Calculated properties

## ordered Zr0.8Ti0.2N [I4/m], (110) face, 5.0 Å film
r2SCAN+SOC results
remark: doubtful: it includes the strain energy of another functional's geometry
surface energy γ: 2.31 J/m²

## ordered Ru2Si1.5Ge1.5 [C222]
DFT (PBEsol) results
remark: doubtful: the gap is so narrow that the bands may be inverted
directional harmonic mean hole mass ⟨1/mh*⟩⁻¹: 0.291 m0

## AlHf4Ni [P4/mcc]
hybrid DFT (HSE06) results
remark: doubtful: it includes the strain energy of another functional's geometry
formation energy from the elements: -0.26 eV/atom

## Cr4GaNiS8 [I-4m2]
DFT (PBEsol) results
density of electronic states g(E) within roughly 0.4 eV on either side of the Fermi level: 0.440 states/eV per atom
spin polarization near the Fermi level: 57.39 %
maximum site-projected spin moment: 2.587 μB

## ScGe2 [Cmcm]
DFT (r2SCAN) results
unit cell dimension a: 3.872 Å
lattice parameter b: 15.05 Å
c lattice constant: 3.785 Å

## Ge2Mo5V [P-4m2], neutral vanadium-on-Mo antisite (next to 4 Ge, 8 Mo and 2 V), 32-atom cell, from the pure elements
DFT (r2SCAN) results
E_form: -0.59 eV

## GeN4SiZn2 [I-4], Ge-site Sn, 1 in 4
PET-OMat-S (machine-learned potential) results
substitutional energy: 1.25 eV

## FeGe2 [I4/mcm]
HISS results
density of electronic states g(E) within roughly 0.4 eV on either side of the Fermi level: 0.257 states/eV per atom
spin polarization near the Fermi level: 21.00 %
maximum site-projected spin moment: 2.846 μB
expt.: ordered moment 1 μB (for Fe, 4.2 K, approximate)